Calculated properties

r²SCAN predicts that an O vacancy with added H near the interface of HfO₂/SiO₂ on Si(001) (model 2) (depth 2.6 Å into a-SiO₂ above interface 1, the upper Si(001) face) (remark: one site in one model; this method missed its lab check) has a bond length Si-H (q = 0) of 1.464 Å, a harmonic Si-H stretch frequency at charge 0 of 2321 cm-1, an anharmonic ν(Si-H), q = 0 of 2257 cm-1, a harmonic Si–²H stretching frequency, charge state 0 of 1670 cm-1 and an anharmonic stretch wavenumber of the Si-D bond, charge 0 of 1637 cm-1.